At the HSE level, Ga₂Mo₂C (P6₃/mmc) shows an elastic tensor component C33 of 399.1 GPa, an elastic tensor component C44 of 93.72 GPa and a VRH Poisson's ratio of 0.255.

At the GGA-PBEsol level, CuZr₄As (P4/mcc) shows an elastic tensor component C33 of 189.1 GPa, an elastic tensor component C44 of 76.29 GPa, a VRH Poisson's ratio of 0.313, an isotropic aggregate V_P of 5.198 km s⁻¹, a polycrystalline transverse sound velocity of 2.711 km s⁻¹ and a θ_D from elastic constants of 339.0 K.

According to GGA-PBEsol, Hf2TiAl3 (P63/mmc) has an elastic tensor component C33 of 203.8 GPa, an elastic tensor component C44 of 69.28 GPa, a VRH Poisson's ratio of 0.249, an isotropic aggregate V_P of 5.338 km s⁻¹, a polycrystalline transverse sound velocity of 3.085 km s⁻¹ and a θ_D from elastic constants of 391.7 K.

According to GGA-PBEsol, Nb₂TiN₃ (P6̄m2) has an elastic tensor component C33 of 800.0 GPa, an elastic tensor component C44 of 168.7 GPa, a VRH Poisson's ratio of 0.237, an isotropic aggregate V_P of 8.859 km s⁻¹, a polycrystalline transverse sound velocity of 5.203 km s⁻¹ and a θ_D from elastic constants of 789.6 K.

At the GGA-PBEsol level, NiRh₈ (I4/mmm) shows an elastic tensor component C33 of 440.3 GPa, an elastic tensor component C44 of 190.6 GPa, a VRH Poisson's ratio of 0.271, an isotropic aggregate V_P of 6.336 km s⁻¹, a polycrystalline transverse sound velocity of 3.552 km s⁻¹ and a θ_D from elastic constants of 497.8 K.

According to GGA-PBEsol, MoTi₃C₄ (I4/mmm) has an elastic tensor component C33 of 635.9 GPa, an elastic tensor component C44 of 192.9 GPa, a VRH Poisson's ratio of 0.204, an isotropic aggregate V_P of 9.874 km s⁻¹, a polycrystalline transverse sound velocity of 6.019 km s⁻¹ and a θ_D from elastic constants of 922.2 K.

At the rev-vdW-DF2 level, SbH4I (P4/nmm) shows an elastic tensor component C33 of 25.64 GPa, an elastic tensor component C44 of 13.19 GPa, a largest normal-mode wavenumber at the simulation cell's Brillouin-zone center of 1885 cm-1 and a VRH Poisson's ratio of 0.281.

According to GGA-PBEsol, Ti2NbZn3 (P4/mmm) has an elastic tensor component C33 of 176.0 GPa, an elastic tensor component C44 of 114.2 GPa and a VRH Poisson's ratio of 0.327.